Computed values

With HSE06 ΔSCF on r2SCAN geometries, we obtain for Pt on a lattice site complexed with Sb on a lattice site (PtSi–SbSi) in c-Si (charge +1, atom: Sb with 3 Si at 2.50 to 2.56 Å and 1 Pt at 2.55 Å, part of the defect) (remark: such values missed their lab check, which had only other elements; one k-point can split like atoms by about 0.3 eV) a Sb 3d binding energy minus that of antimony substituting for silicon in charge state +1 of -0.54 eV.
With PBEsol ΔSCF on r2SCAN geometries, we obtain for Sb on a lattice site complexed with Sn on a lattice site (SbGe–SnGe) in diamond-cubic Ge (at the measured lattice, charge +1, atom: Sb with 3 Ge at 2.61 Å and 1 Sn at 2.76 Å, part of the defect) (remark: such values missed their lab check, which had only other elements; one k-point can split like atoms by about 0.3 eV) a Sb 3d binding energy minus that of antimony substituting for germanium in charge state +1 of -0.09 eV.